Calculated properties

Cu3Ca2Sb (space group R-3m, No. 166)
functional: PBEsol
bulk modulus: 70 GPa

GaAgTi6 (space group P-6m2, No. 187)
functional: HSE06
calculated energy band gap: 0.00 eV

GaAl2P3 (space group I-4m2)
functional: PET-MAD-S 1.6+D3(BJ) (machine-learned potential)
direction-averaged lattice contribution to the thermal conductivity at 300 K: 48.66 W m-1 K-1
lattice thermal conductivity perpendicular to the c axis at 300 K: 55.21 W m-1 K-1
Tr(κ_L)/3 at 300 K with zero isotopic mass variance: 49.76 W m-1 K-1

AlGaPd (space group F-43m, No. 216)
functional: LDA
lowest zone-centre optic mode frequency (negative when imaginary): 184.2 cm^-1

InSiTe3 (space group P-31m), -0.8% uniaxial strain along [1-100]
functional: HSE06+D3
average strain perpendicular to the loading direction: 0.167 %

Mo4W2Nb3 (space group P-3m1, No. 164)
functional: rev-vdW-DF2
remark: doubtful
DOS near E_F (about ±0.2 eV): 0.559 states/eV per atom

Al2B3P5 (space group Imm2, No. 44)
functional: PBEsol
remark: without LO-TO splitting
highest phonon wavenumber at q = 0 (without LO–TO splitting): 732 cm^-1

GaZnTiCa (space group F-43m, No. 216), using the CaScZnGa cell parameters
functional: TPSS
DOS near E_F (about ±0.2 eV): 0.810 states/eV per atom
mean magnitude of the group velocity on the Fermi surface: 2.378 10⁵ m/s
spin polarization near E_F: 50.33 %
largest local magnetic moment (spin contribution): 0.903 Bohr magnetons